Calculated properties

When a C atom occupying an Y lattice site in cubic yttrium(III) oxide [Ia-3] (Wyckoff position 24d, 6 O neighbors, mean distance 2.28 Å, chemical potentials referenced to the elemental phases (Δμi = 0)) is calculated with HSE (remark: a hybrid suits this metal reservoir poorly; not checked against measurements), the formation energy with Fermi level in mid gap is 8.64 eV, the most stable charge with Fermi level in mid gap is 1 e, the formation energy with Fermi level at valence band top (charge +1) is 5.81 eV, the formation energy with Fermi level at valence band top (charge -1) is 13.25 eV, the formation energy with Fermi level at valence band top (charge -2) is 18.46 eV and the formation energy with Fermi level at valence band top (charge -3) is 23.70 eV.
When a C atom (in C16H36MgN4; bonded to 3 H and C; C-C 1.52 Å; one of 8 alike) of reacted bis(N,N'-diisopropylacetamidinato)magnesium (turned into C16H36MgN4 (with H2 from the slab, on O)) on α-cristobalite SiO2(101) slab with single (Q3) silanols at a coverage of 4.9 nm⁻² (surface coverage 0.61 nm⁻²) is calculated with r2SCAN ΔSCF on r2SCAN+rVV10 geometries (remark: its lab check passed, but had no case like this; other products may be lower), the core-level C 1s binding energy (from the vacuum level of the adsorbate-free surface, calibrated to one measured line) is 290.53 eV.